Calculated properties

Calculations on a neutral Zn vacancy (next to 3 Cu and 5 Zn) in La3Cu4Zn7 (space group C2/m) (28-atom cell) with v2-sregTM yield an electronic DOS in a window of about ±0.4 eV centered on the Fermi energy of 0.610 states/eV per atom. With TM, we obtain for a Br_P center (next to 3 Hf and 3 Zr) in HfZr3Sb2P2 (space group P3m1, No. 156) (site fraction 1/8) an electronic DOS in a window of about ±0.4 eV centered on the Fermi energy of 0.295 states/eV per atom. With HSE06, we obtain for an I_Te center (next to 3 Cu and 2 Ti) in a sheet of Cu2TiTe3 (16.7% I substitution) an electronic DOS in a window of about ±0.4 eV centered on the Fermi energy of 0.349 states/eV per atom. Calculations on Ti4HfGe3 (space group I4/mcm) with MVS yield an electronic DOS in a window of about ±0.4 eV centered on the Fermi energy of 0.756 states/eV per atom. Calculations on Nb2Mo2S3Se5 (space group P3m1) with rVV10 yield an electronic DOS in a window of about ±0.4 eV centered on the Fermi energy of 0.458 states/eV per atom. With vdW-DF-cx, we obtain for TiP4 (space group Cmmm, No. 65) an electronic DOS in a window of about ±0.4 eV centered on the Fermi energy of 0.444 states/eV per atom. Calculations on a P_As center in MgPd7As2Te2 (space group I4/mmm, No. 139) (site fraction 1/4) with r²SCAN yield an electronic DOS in a window of about ±0.4 eV centered on the Fermi energy of 0.390 states/eV per atom. Calculations on vanadium incorporated on the Sn sublattice in a sheet of TiSn2S6 (12.5% V substitution) with PBEsol (remark: doubtful: the moment doesn't fit the electron count, so bands are partly filled on this k-mesh) yield an electronic DOS in a window of about ±0.4 eV centered on the Fermi energy of 0.265 states/eV per atom, an electron spin polarization in an energy window around EF of 21.79 %, a net spin magnetisation per cell of 0.712 μ_B and a max. atomic spin moment ms of 0.523 μ_B. Calculations on Zr2PtGe2 (space group P4/mbm, No. 127) with HISS (remark: doubtful: the average over energy may be far from the value at the Fermi level itself, and can even change the other way) yield an electronic DOS in a window of about ±0.4 eV centered on the Fermi energy of 0.326 states/eV per atom. Calculations on Zr substituting for Ta (site 1 of 2) in 6R-TaSe2 (space group R3m) (1 in 8) with mBEEF (remark: doubtful: the cells may differ in a second way, such as a distortion that only some of them made, so their differences needn't come from the stated change) yield an electronic DOS in a window of about ±0.4 eV centered on the Fermi energy of 0.477 states/eV per atom. Calculations on a neutral V_In center in Hf3Ti2In3 (space group P6_3/mcm, No. 193) (32-atom supercell) with MS-PBEl yield an electronic DOS in a window of about ±0.4 eV centered on the Fermi energy of 1.074 states/eV per atom. With TM, we obtain for a Sb_Nb center in A15 Nb3Au (8.33% Sb substitution) an electronic DOS in a window of about ±0.4 eV centered on the Fermi energy of 0.972 states/eV per atom. Calculations on a Si_Al center in Ti7Al (space group Fm-3m, No. 225) (site fraction 1/4) with HSE06 yield an electronic DOS in a window of about ±0.4 eV centered on the Fermi energy of 0.989 states/eV per atom. Calculations on a Co_Ge center in Ti5Ge3 (space group P6_3/mcm, No. 193) (site fraction 1/12) with HSE06 yield an electronic DOS in a window of about ±0.4 eV centered on the Fermi energy of 0.477 states/eV per atom. With r²SCAN, we obtain for Ta4ScV7 (space group Cmm2, No. 35) (two dopants in close proximity) (remark: doubtful: the average over energy may be far from the value at the Fermi level itself, and can even change the other way) an electronic DOS in a window of about ±0.4 eV centered on the Fermi energy of 1.295 states/eV per atom. With r2SCAN+rVV10, we obtain for Y2Ge5 (space group Pmmn) an electronic DOS in a window of about ±0.4 eV centered on the Fermi energy of 0.363 states/eV per atom. Calculations on YScPt2 (space group P21/m) with optB86b-vdW yield an electronic DOS in a window of about ±0.4 eV centered on the Fermi energy of 0.550 states/eV per atom. With PBEsol, we obtain for a Zn_Al center (next to 3 Ni) in CoNiAl6 (space group P-6m2, No. 187) (4.17% Zn substitution) an electronic DOS in a window of about ±0.4 eV centered on the Fermi energy of 0.320 states/eV per atom. Calculations on a neutral V_Ge center (next to 2 Ge, 3 Si and 5 W) in W4MoGe5Si5 (space group Cm, No. 8) (30-atom supercell) with r²SCAN yield an electronic DOS in a window of about ±0.4 eV centered on the Fermi energy of 0.326 states/eV per atom. With LAK, we obtain for Hf4Ru7Ge6 (space group Im-3m, No. 229) (remark: doubtful: the average over energy may be far from the value at the Fermi level itself, and can even change the other way) an electronic DOS in a window of about ±0.4 eV centered on the Fermi energy of 0.401 states/eV per atom. Calculations on an Al_Si center in BaIr4Si4 (space group I4/m, No. 87) (site fraction 1/12) with MS-PBEl yield an electronic DOS in a window of about ±0.4 eV centered on the Fermi energy of 0.274 states/eV per atom. Calculations on IrCoGe2Si2 (space group C2/m, No. 12) with PBEsol yield an electronic DOS in a window of about ±0.4 eV centered on the Fermi energy of 0.381 states/eV per atom. Calculations on A15 V3Pt (space group Pm-3n) with r2SCAN-L yield an electronic DOS in a window of about ±0.4 eV centered on the Fermi energy of 1.234 states/eV per atom. Calculations on Mo substituting for Zr in Sc2ZrN3 (space group P-3m1) (1 in 4) with BEEF-vdW yield an electronic DOS in a window of about ±0.4 eV centered on the Fermi energy of 0.238 states/eV per atom.